DFT results

| Compound | Space group | Functional | ΔHf [eV atom⁻¹] |
|---|---|---|---|
| CaNO4Y | Cm, no. 8 | HSE06 | -2.20 |